DFT results

orthorhombic Sc₂SSe₂ in #71 by DFT-PBEsol → Debye temperature ΘD from the average sound velocity 345.0 K
tetragonal GaCa₂AgSe₄ in #121 by DFT-PBEsol → computed E_gap 1.28 eV
tetragonal PbCs₂Br₃I in #107 by DFT-r2SCAN → formation energy -1.69 eV atom⁻¹
Ba2MnO3 in Immm, on the lattice of Sr2MnO3 by DFT-r2SCAN → lowest zone-centre optic mode frequency (negative when imaginary) 105.7 cm⁻¹
monoclinic GaNaSe₂O₈ in #12 by DFT-PBEsol → me* 0.51 m₀
tetragonal AlCuBaSi₂ in #119, -0.8% uniaxial strain along [001] by SG4 → computed E_gap 0.00 eV
hexagonal Ru₂Nb in #194, on the lattice of MoRu2 by DFT-PBEsol → near-Fermi-level density of states (DOS, window half-width ≈ 0.2 eV) 0.971 states/eV per atom, isotropically averaged Drude plasma energy 6.262 eV, ωp (basal plane) 6.604 eV, c-axis Drude plasma frequency 5.516 eV, bulk resistivity × MFP, directional mean 6.371 10⁻¹⁶ Ω m², basal-plane resistivity scaling figure of merit (ρ0λ) 5.655 10⁻¹⁶ Ω m²
orthorhombic LaSe₂ (lanthanum diselenide) in #28 by MACE-MPA-0 (machine-learned potential) → volume 26.2 Å^3/atom
SrCaNBr in R-3m, on the lattice of SrCaNI by PET-OMAD-S+D3(BJ) (machine-learned potential) (remark: without LO-TO splitting) → highest-frequency Γ mode without LO–TO splitting 464 cm⁻¹
Cd2SnSiAs4 in I-42m by r²SCAN+SOC (remark: doubtful: so small a gap may close between the k-points) → computed E_gap 0.02 eV
orthorhombic ZrTa₂AsP₂ in #38 by DFT-PBEsol → polycrystalline longitudinal sound velocity 5.655 km s⁻¹, transverse sound velocity vt of the polycrystalline aggregate 3.198 km s⁻¹, Debye temperature ΘD from the average sound velocity 412.6 K
monoclinic CdK₂GeS₄ in #5 by DFT-r2SCAN → average distance from the Ge site to its 4 nearest neighbors 2.227 Å
trigonal MgCO₃ (magnesium carbonate) in #150, +2% uniaxial strain along [0001], other dimensions held by B1WC → computed lowest direct bandgap 6.896 eV
trigonal MoAl₂SrBa₂O₉ in #164 by DFT-PBEsol → formation energy -2.85 eV atom⁻¹
rhombohedral KAsTe₂ in #160 by PET-OMAD-S (machine-learned potential) → C44 16.78 GPa, Poisson's ratio (Voigt–Reuss–Hill average) 0.297, polycrystalline longitudinal sound velocity 3.190 km s⁻¹, transverse sound velocity vt of the polycrystalline aggregate 1.714 km s⁻¹, Debye temperature ΘD from the average sound velocity 180.3 K
tetragonal Zr₂TaCN₂ in #107 by PET-OMAD-S (machine-learned potential) → lowest zone-centre optic mode frequency (negative when imaginary) 130.3 cm⁻¹